Calculated properties

| crystal | theory | remark | result |
|---|---|---|---|
| rhombohedral Bi4Se3 (0001)/fcc Ni (111) stack | r2SCAN+rVV10 | - | interface separation energy 1.42 J m-2; smallest cross-interface atomic separation 2.73 Å; contact potential Vc -0.59 eV |
| tetragonal Nb5Ge3 (101)/rhombohedral LiCoO2 (0001) stack | r2SCAN+rVV10 | - | smallest cross-interface atomic separation 2.19 Å; interface dipole potential 3.04 eV |
| orthorhombic RuP2 (010) contacted by hexagonal AuSn (0001) | r2SCAN+rVV10 with HSE06 band edges | this method failed a lab check: a barrier's change between two metals on one substrate | barrier height ΦBn 0.01 eV; barrier height ΦBp 1.03 eV |
| a-HfO2 with a crystalline W3AlN4 overlayer, with 7 interfacial O atoms per nm² | r2SCAN with HSE06 band edges | a learned potential made the glass; doubtful | barrier height ΦBp 3.364 eV |
| tetragonal ZnGa2Te4 (100) on cubic ZrOS (100) | r2SCAN+rVV10 with HSE06 band edges | - | band offset VBM(ZnGa2Te4) − VBM(ZrOS) 1.89 eV; band offset CBM(ZnGa2Te4) − CBM(ZrOS) -0.05 eV |
| tetragonal LuVO4 (100) on cubic HfO2 (111) | r2SCAN+rVV10 with HSE06 band edges | - | band offset VBM(LuVO4) − VBM(HfO2) -0.39 eV; band offset CBM(LuVO4) − CBM(HfO2) -1.40 eV |
| marcasite-type CuSe2 (010)/rhombohedral Al6Ge5 (10-11) stack | r2SCAN+rVV10 | - | smallest cross-interface atomic separation 2.36 Å; interface dipole potential 0.56 eV |
| junction between SrZrO3 and LaAl0.5Lu0.5O3 grown on LaAl0.5Lu0.5O3(001) | a dielectric-dependent hybrid with spin–orbit coupling | this method failed a lab check: barrier for electrons | band offset CBM(LaAl0.5Lu0.5O3) − CBM(SrZrO3) 1.226 eV |
| cubic Rb2PtCl6 (110) on rhombohedral KNdTe2 (10-14) | r2SCAN+rVV10 with HSE06 band edges | 4f levels left out | band offset VBM(Rb2PtCl6) − VBM(KNdTe2) -2.86 eV; band offset CBM(Rb2PtCl6) − CBM(KNdTe2) -1.44 eV |
| orthorhombic YF3 (010)/bcc Mo (110) stack | r2SCAN+rVV10 | this method missed its lab check | out-of-plane static dielectric constant of the film 8.95 |
| Pm-3m SrTiO3(100) on R3m MoS2(0001) | r2SCAN+rVV10 with HSE06 band edges | - | band offset VBM(SrTiO3) − VBM(MoS2) -1.18 eV; band offset CBM(SrTiO3) − CBM(MoS2) 0.75 eV |
| Y3Si5 on Si(001), with segregated Ge | r2SCAN with HSE06 band edges | this method failed its lab check | barrier height ΦBn 0.31 eV; barrier height ΦBp 0.81 eV |
| eulytite-type Bi4Ge3O12 (110)/rhombohedral LaAlO3 (11-20) stack | r2SCAN+rVV10 | - | interface separation energy 1.32 J m-2; smallest cross-interface atomic separation 1.84 Å; interface dipole potential -1.09 eV |
| tetragonal ZnSnAs2 (101) on tetragonal CuInSe2 (101), fit 2 | r2SCAN+rVV10 | this method missed its lab check | band offset VBM(ZnSnAs2) − VBM(CuInSe2) 0.08 eV; band offset CBM(ZnSnAs2) − CBM(CuInSe2) 0.34 eV |
| a-HfO2 with a NiSc overlayer | DFT (r2SCAN) | a learned potential made the glass; this method failed a lab check: effective work function on HfO₂ | effective metal work function 3.375 eV |
| orthorhombic ZrPtGe (001)/rhombohedral Ba2NF (0001) stack | r2SCAN+rVV10 | - | smallest cross-interface atomic separation 2.09 Å; interface dipole potential 1.27 eV |
| a-HfSiO4 with a crystalline W3AlN4 overlayer, with 2 interfacial O atoms per nm² | DFT (r2SCAN) | a learned potential made the glass; this method failed its lab check | effective metal work function 4.945 eV |
| D0a TaNi3 (010)/monoclinic As2Se3 (010) stack | r2SCAN+rVV10 | - | smallest cross-interface atomic separation 2.22 Å; interface dipole potential 0.16 eV |
| ScB2 deposited on SiGe (110) | r2SCAN with HSE06 band edges | this method failed its lab check | barrier height ΦBn 0.64 eV; barrier height ΦBp 0.39 eV |
| cubic La2Hf2O7 (110)/fluorite CaF2 (110) stack | r2SCAN+rVV10 | - | interface separation energy 1.10 J m-2; smallest cross-interface atomic separation 2.24 Å; interface dipole potential 0.27 eV |
| cubic YSe (100)/Mn5Si3-type Y5Si3 (10-10) stack | r2SCAN+rVV10 | - | interface separation energy 1.64 J m-2; smallest cross-interface atomic separation 2.81 Å; contact potential Vc -0.39 eV |
| junction between AlAs0.75Sb0.25 and GaAs0.75Sb0.25 grown on AlP0.5Sb0.5(001) | HSE06 with spin–orbit coupling | - | band offset CBM(GaAs0.75Sb0.25) − CBM(AlAs0.75Sb0.25) -0.329 eV; band offset VBM(AlAs0.75Sb0.25) − VBM(GaAs0.75Sb0.25) -0.502 eV; theoretical band gap Eg of AlAs0.75Sb0.25 1.591 eV; theoretical band gap Eg of GaAs0.75Sb0.25 0.761 eV |
| monoclinic V2O5 (001)/rhombohedral CrGeTe3 (0001) stack | r2SCAN+rVV10 | - | interface separation energy 0.29 J m-2; smallest cross-interface atomic separation 2.96 Å; interface dipole potential 2.00 eV |
| 4H-SiC covered by a-Zr0.6Sm0.4O1.8 | r2SCAN with hybrid band edges | a learned potential made the glass; 4f levels left out | hole barrier height 2.197 eV |